Simulation summary

formula, symmetry, case, theory, remark, result
monoclinic ZrO2, P21/c, "Ge on Zr's site next to Ta on Zr's site, charge -1, atom: O with 1 Ta at 2.07 Å and 2 Zr at 2.15 to 2.17 Å, 2.1 Å from the defect", r2SCAN, -, QTAIM atomic charge of O in the ground state -1.29 e; Bader charge difference Δq of O (defective minus pristine crystal) 0.07 e
hydroxyl-terminated hexagonal La2O3(0001) with a surface OH density of 10.0 nm⁻², -, "surface O atom (bonded to H and 2 La, and to Al of the adsorbate; 0.2 Å above the adsorbate-free surface's top heavy atom) beside the adsorbed product of the step O-H* + AlCl3 → O-AlCl2* + HCl, θ = 0.83 nm⁻²", r2SCAN on r2SCAN+rVV10 geometries, "one of several forms of this termination; the surface is metastable, as it has a lower form; the product may have lower forms", Q_Bader of O (ground state) -1.45 e
alpha-aluminum(III) oxide, -, "Ca–Hf complex (Ca_Al–Hf_Al), net charge -2 e", r2SCAN, -, Bader effective charge of an individual O atom at a distance of 3.9 Å from the defect center -1.64 e
fluorinated m-HfO2(001) with 7.6 bridging F/nm², -, "surface O atom (bonded to O and 3 Hf; 2.8 Å below the adsorbate-free surface's top heavy atom) beside reacted F2 (split into 2 × F (on Hf)), θ = 0.95 nm⁻²", r2SCAN on r2SCAN+rVV10 geometries, "one of several forms of this termination; the surface is metastable, as it has a lower form; other products may be lower", Q_Bader of O (ground state) -0.76 e
"(010)-oriented β-Ga2O3 with a hydroxylated surface (terminal OH: 5.8 × 10¹⁴ cm⁻², bridging OH: 5.8 × 10¹⁴ cm⁻²)", -, "O atom (in C2H6GaO3; bonded to 2 O; accepting an H bond from O) of the adsorbed product of the step O-GaMe2* + O3 → O-GaMe(OOOMe)* (earlier: GaMe3 binds at O-H and loses Me as CH4), θ = 0.73 nm⁻²", r2SCAN on r2SCAN+rVV10 geometries, "the product may have lower forms; less sure, as electrons probably drifted into a level that the hole pulls down", "Q_Bader of O (final state, incl. core-hole charge) -0.02 e; ΔN_Bader of the adsorbate (core-hole state minus ground state, overestimates charge transfer) 0.27"
α-cristobalite SiO2(101) with 4.9 single silanols per nm², -, "surface O atom (bonded to Si, and to Y of the adsorbate; accepting an H bond from O; 0.3 Å below the adsorbate-free surface's top heavy atom) beside the adsorbed product of the step O-H* + YCp3 → O-Y(C5H5)2* + CpH, coverage 0.61 per nm²", r2SCAN on r2SCAN+rVV10 geometries, the product may have lower forms, "Q_Bader of O (ground state) -1.55 e; Q_Bader of O (final state, incl. core-hole charge) -0.87 e"
hydroxylated cubic bixbyite Y2O3(111) (3.1 bridging OH/nm²), -, "surface O atom (bonded to 3 Y, and to Zn of the adsorbate; 0.4 Å below the adsorbate-free surface's top heavy atom) beside the adsorbed product of the step O-H* + ZnEt2 → O-ZnEt* + C2H6, θ = 0.52 nm⁻²", r2SCAN on r2SCAN+rVV10 geometries, the product may have lower forms, "Q_Bader of O (ground state) -1.43 e; Q_Bader of O (final state, incl. core-hole charge) -0.86 e"
clean anatase TiO2(101), -, "O atom (bonded to C, and to Ti of the surface; one of 2 alike) of intact adsorbed W(CO)6, θ = 0.86 nm⁻²", r2SCAN on r2SCAN+rVV10 geometries, -, "Q_Bader of O (ground state) -1.17 e; Q_Bader of O (final state, incl. core-hole charge) -0.72 e; ΔN_Bader of the adsorbate (core-hole state minus ground state, overestimates charge transfer) 0.07"
amorphous Ta2O5 with 4.7 OH per nm², -, "surface O atom (bonded to H and 3 Ta; 2.6 Å below the adsorbate-free surface's top heavy atom) beside the adsorbed product of the step O-H* + O-Ta(NtBu)(NEt2)2* → (O)2Ta(NtBu)(NEt2)* + HNEt2 (earlier: Ta(NtBu)(NEt2)3 binds at O-H and loses NEt2 as HNEt2), coverage 0.79 per nm²", r2SCAN on r2SCAN+rVV10 geometries, "one small patch, and a learned potential made the glass; the surface is metastable, as it has a lower form; the product may have lower forms", "Q_Bader of O (ground state) -1.29 e; Q_Bader of O (final state, incl. core-hole charge) -0.84 e"
HfZrO4 (hafnium zirconate), "Pc, No. 7", "La–H complex (La_Hf–H_i), defect with net charge -2 in the polar orthorhombic polymorph, (001) planes occupied alternately by hafnium and zirconium", r2SCAN, -, Bader effective charge of an individual O atom at a distance of 2.0 Å from the defect center -1.33 e; Bader effective charge of an individual O atom at a distance of 2.1 Å from the defect center -1.31 e; q_Bader(O) averaged over 2 atoms 2.4 Å from the defect center -1.33 e; Bader effective charge of an individual Zr atom at a distance of 2.6 Å from the defect center 2.59 e; Bader effective charge of an individual Hf atom at a distance of 2.7 Å from the defect center 2.61 e; Bader effective charge of an individual O atom at a distance of 2.9 Å from the defect center -1.33 e
hydroxylated w-ZnO(0001) with a bridging OH coverage of 5.6 nm⁻², -, "surface O atom (bonded to H and Zn, and to Si of the adsorbate; donating an H bond to O; 0.5 Å above the adsorbate-free surface's top heavy atom) beside intact adsorbed SiMe2(NMe2)2, θ = 0.92 nm⁻²", r2SCAN on r2SCAN+rVV10 geometries, the slab has an unscreened polarization field; a bond of the surface opens, "Q_Bader of O (ground state) -1.44 e; Q_Bader of O (final state, incl. core-hole charge) -0.90 e"
bare GaAs(110), -, "O atom (bonded to H and C, and to Ga of the surface) of intact adsorbed iPrOH, coverage 0.74 per nm²", r2SCAN on r2SCAN+rVV10 geometries, -, "Q_Bader of O (ground state) -1.22 e; Q_Bader of O (final state, incl. core-hole charge) -0.78 e; ΔN_Bader of the adsorbate (core-hole state minus ground state, overestimates charge transfer) 0.25"